Computed values

- (0 0 1) Ga2Ir4FeMg surface [P4/mmm, #123], top layer half a plane of MgGa, then 2 Ir: DFT (r2SCAN) mean in-plane tensile surface stress 3.3 N/m
- KScO2 [R-3m], O vacancy: r2SCAN with HSE06 band edges (remark: further charges may be stable) photoluminescence linewidth at room temperature for recombination of a valence-band hole with the defect in charge state +1 0.63 eV
- Al2Se3 [Cc, #9], H_i, at the chemical potential limit most favorable to the defect: r2SCAN with HSE06 band edges defect formation enthalpy with the Fermi energy at midgap 1.56 eV
- (0 0 1) Ba2P7Cl surface [P21/m, #11], top layer P, then P and Ba: r2SCAN+rVV10 surface energy σ 0.37 J/m²
- Ca2Ga0.5Al1.5O5 [Ima2, #46], substitutionally disordered alloy: DFT (r2SCAN) energy of mixing 1.0 meV per atom, enthalpic interaction parameter 0.025 eV per shared site, density 3.79 g/cm³, volume expansion relative to Vegard's rule -0.1 %
- Cu2ZnSnS4 [I-4]: DFT (r2SCAN) Cu–S nearest-neighbor distance 2.30 Å, Zn–S nearest-neighbor distance 2.34 Å, Sn–S nearest-neighbor distance 2.44 Å
- Cu2Cd0.333Zn0.667GeSe4 [I-42m], random alloy: hybrid DFT (HSE06) band gap to the lowest conduction band at (0.5, 0.5, 0) on the Brillouin zone boundary 1.12 eV
- chalcopyrite CdGeAs2, Ge_i, at the chemical potential limit most favorable to the defect: r2SCAN+rVV10 with HSE06 band edges (remark: further charges may be stable) formation energy E_f of the defect with charge +3 for a Fermi level at the top of the valence band 2.80 eV, formation energy E_f of the defect with charge +2 for a Fermi level at the top of the valence band 2.02 eV, formation energy E_f of the defect with charge +1 for a Fermi level at the top of the valence band 2.52 eV, formation energy E_f of the defect with charge 0 for a Fermi level at the top of the valence band 3.04 eV
- (10-10) GdB2 surface [P6/mmm, #191], top layer half a plane of Gd, then B: DFT (r2SCAN) mean in-plane tensile surface stress 1.8 N/m
- MnSi2 [P4/mmm], (101) surface, ending in Si over Mn: DFT (r2SCAN) work function φ 4.35 eV
- MnCuAs [Pnma], (210) surface, ending in As over Mn: DFT (r2SCAN) displacement of surface arsenic atoms away from the middle of the slab 0.09 Å
- (1 0 1) PtBaSi3 surface [I4mm, #107], top layer Si, then Pt: DFT (r2SCAN) work function φ 5.03 eV
- (0 0 1) stannite SnMgCu2S4 surface, top layer half a plane of Cu, then 2 S: DFT (r2SCAN) calculated band gap at the surface 0.62 eV
- rutile SnO2 [P42/mnm], vacancy of Sn next to interstitial H: hybrid DFT (HSE06) (remark: v_Sn–H_i(+1) can rearrange into a lower defect; the host may rearrange around v_Sn–H_i(+1); the host may rearrange around v_Sn–H_i(0); v_Sn–H_i can rearrange into a lower defect) (+1/0) defect level above the top of the valence band 1.37 eV, (+1/0) defect level below the bottom of the conduction band 1.47 eV
- beta-TeO2 [Pbca, #61], Sb_Te: r2SCAN+rVV10 with HSE06 band edges (0/−1) defect level above the top of the valence band 1.18 eV, (0/−1) defect level below the bottom of the conduction band 2.11 eV
- beta-Li3BN2, Li_i, at the chemical potential limit most favorable to the defect: r2SCAN with HSE06 band edges formation energy E_f of the defect with charge +1 for a Fermi level at the top of the valence band -2.03 eV